Computed values

At the r2SCAN meta-GGA level, an O atom (neighbours Ga at 1.87 Å (which has 3 O), Zn at 1.97 Å (4 O), Zn at 2.01 Å (4 O), In at 2.44 Å (6 O); 2.86 Å from the defect) at an O vacancy (charge +1; the missing O was bonded to 1 In, 1 Ga and 1 Zn; nearest metals Ga at 1.7 Å, In at 2.3 Å, Zn at 2.4 Å, In at 2.9 Å and Zn at 3.2 Å) in amorphous mixed oxide of indium, gallium and zinc in the atomic proportions 4:2:3 (remark: not checked against measurements; a learned potential made the glass; it may ionize in a larger cell; this form is never the stable one in HSE06) shows an isotropic ¹⁷O hyperfine coupling of -41.5 MHz, a principal ¹⁷O hyperfine value (smallest in size) of -31.4 MHz, a principal ¹⁷O hyperfine value (middle in size) of -31.7 MHz and a principal ¹⁷O hyperfine value (largest in size) of -61.4 MHz. According to PBE0-D3(BJ)//ωB97X-D3(BJ), the gas-phase dissociation ZrCl3(NHMe) → ZrCl2(NHMe) + Cl (remark: not checked against measurements) has a bond dissociation energy at 0 K of 4.95 eV.